As measured, ZnS (F-43m) has a band gap of 3.66 eV (β) and a density of 4.09 g/cm³ (β, 300 K). HSE06 gives zinc-blende ZnS (space group F-43m) a theoretical smallest direct band-gap energy E_g,dir of 3.28 eV, a density of 4.05 g/cc and an energy above the lowest-energy combination of other phases of -604 meV atom⁻¹.
r²SCAN predicts that YCuGe (space group P63/mmc) has a total magnetic moment per atom of 0.00 Bohr magnetons per atom.
r²SCAN gives MnNiRhGe (space group F-43m) a volume per atom of 13.0 Å^3/atom.
r²SCAN gives MgPd2Al2 (space group P-3m1) a B_0 of 115 GPa.
HSE06 gives Sc5Rh3S12 (space group P-1) a theoretical smallest direct band-gap energy E_g,dir of 1.97 eV.
r²SCAN predicts that rhombohedral YB8 (space group R-3m) has a total magnetic moment per atom of 0.00 Bohr magnetons per atom.
PBE gives cubic NaPF6 (space group Fm-3m) a total magnetic moment per atom of 0.00 Bohr magnetons per atom.
r²SCAN+rVV10 predicts that monoclinic MgH2SO4F2 (space group P21/c) has a total magnetic moment per atom of 0.00 Bohr magnetons per atom.